Simulation summary

crystal	space group	system	measured	functional	remark	result
alpha-tungsten monoboride	-	-	WB (β, orthorhombic Bf CrB-type, Cmcm): Young's modulus = 608 GPa	r²SCAN	-	shear modulus of elasticity 221 GPa; tensile modulus 550 GPa
Y2SiO7C	No. 2	-	-	r²SCAN	-	shear modulus of elasticity 65 GPa; tensile modulus 169 GPa
In2GeTe	No. 122	-	-	r2SCAN+rVV10	-	compression modulus 45 GPa
thallium vanadium oxide (TlV3O9)	No. 9	(11-2)-oriented surface	-	r2SCAN+rVV10	may be polar	surface energy 0.66 J/m2
CuAu-I ordered InGaAs2	P-4m2	temperature: 300	In0.5Ga0.5As (alloy, F-43m): thermal conductivity = 0.05 W/(cm K) (polycrystal, lattice part, minimum of the alloy series)	HSE	-	HSE06 κph(300 K) along the crystallographic c axis from the Peierls–Boltzmann equation 19.34 W m⁻¹ K⁻¹
Ru4Co2V2Ta3TiCaSb7	No. 1	-	-	r²SCAN	-	compression modulus 120 GPa
Sc4SiTe3	No. 13	-	-	r²SCAN	-	shear modulus of elasticity 41 GPa; tensile modulus 101 GPa
ordered ScGa0.5Al2.5	No. 107	-	-	r²SCAN	-	electrical resistivity of a square nanowire 8 nm wide at 300 K (r2SCAN, with any SOC correction) 27.2 micro-ohm cm; r2SCAN Drude scattering time τ of electrons at 300 K, including any SOC correction 14.1 fs; ρph(77 K) from Ziman's resistivity formula 1.52 micro-ohm cm; plasma frequency (r2SCAN, with any SOC correction) 5.00 eV; (1/ρ)(dρ/dT) of the phonon-limited resistivity at 300 K in r2SCAN with any SOC correction 0.390 % per K; r2SCAN electrical resistivity anisotropy ratio (max/min, including any SOC correction) 1.29
lutetium scandium carbide (Lu2Sc2C3)	No. 199	-	-	r²SCAN	-	compression modulus 97 GPa
Ge4MoO11	No. 2	-	-	r²SCAN	-	ΔHf -1.84 eV per atom
Ga4GeSiTe2	No. 121	wavelength: 248	-	HSE	-	HSE06 refractive index at 248 nm 2.65; birefringence at 248 nm from the HSE06 band structure 0.037
intermetallic Li4Bi3	No. 47	-	-	vdW-DF3-opt2	-	net magnetization 0.00 Bohr magnetons per atom